DFT results

tetragonal TaMo₄ (I4/m, tetragonal), biaxially strained by +3.6% in the (001) plane
functional: CHGNet 0.3.0 (machine-learned potential)
wavenumber of the lowest-lying optical phonon at the Brillouin zone centre (negative if imaginary): 59.57 1/cm

orthorhombic Co₃Ga₂Ge₂ (Immm, orthorhombic)
functional: PET-OMat-S (machine-learned potential)
wavenumber of the lowest-lying optical phonon at the Brillouin zone centre (negative if imaginary): 93.47 1/cm

Ga2Al2As3Sb (C2), -2% biaxial strain in the (001) plane
functional: GFN1-xTB (tight binding)
wavenumber of the lowest-lying optical phonon at the Brillouin zone centre (negative if imaginary): 35.97 1/cm

δ-Pd₂Al₃ (P3̄m1, trigonal), biaxially strained by +2% in the (112̄0) plane
functional: DFT (PBEsol)
wavenumber of the lowest-lying optical phonon at the Brillouin zone centre (negative if imaginary): 133.8 1/cm

rhombohedral InGaS₂ (R3m, rhombohedral), same cell size and shape as InGaSe₂
functional: HSE06+D3(BJ)
wavenumber of the lowest-lying optical phonon at the Brillouin zone centre (negative if imaginary): 16.34 1/cm

3R β-CuCNS
functional: r2SCAN meta-GGA
wavenumber of the lowest-lying optical phonon at the Brillouin zone centre (negative if imaginary): 119.2 1/cm
ε∞ (isotropic average): 4.597
zero-frequency electronic refractive index (directional average): 2.144
birefringence Δn (ne − no): 0.555

orthorhombic lanthanum lutetium oxide (LaLuO₃) (Pnma, orthorhombic), uniaxially strained by +2% along [100]
functional: r2SCAN meta-GGA
wavenumber of the lowest-lying optical phonon at the Brillouin zone centre (negative if imaginary): 75.47 1/cm
ε∞ (isotropic average): 4.356
zero-frequency electronic refractive index (directional average): 2.087

orthorhombic CdZn₂S₂Se (C222, orthorhombic), biaxially strained by +0.5% in the (001) plane
functional: r2SCAN meta-GGA
wavenumber of the lowest-lying optical phonon at the Brillouin zone centre (negative if imaginary): 29.00 1/cm

rhombohedral Li₅HF₄ (R3̄m, rhombohedral), (0001) in-plane biaxial strain of +3%, no out-of-plane cell relaxation
functional: r2SCAN meta-GGA
wavenumber of the lowest-lying optical phonon at the Brillouin zone centre (negative if imaginary): 106.2 1/cm
ε∞ (isotropic average): 2.217
zero-frequency electronic refractive index (directional average): 1.489
birefringence Δn (ne − no): -0.043

tetragonal Nb₂Pd (I4/mcm, tetragonal), biaxially strained by -2.4% in the (001) plane
functional: WC
wavenumber of the lowest-lying optical phonon at the Brillouin zone centre (negative if imaginary): 84.28 1/cm

tetragonal germanium dioxide (GeO₂) (I4̄m2, tetragonal)
functional: DFT (PBEsol)
wavenumber of the lowest-lying optical phonon at the Brillouin zone centre (negative if imaginary): 15.45 1/cm

Li3Sc3Ag3Al2Ga (Imm2), -0.5% biaxial strain in the (001) plane
functional: DFT (PBEsol)
wavenumber of the lowest-lying optical phonon at the Brillouin zone centre (negative if imaginary): 75.79 1/cm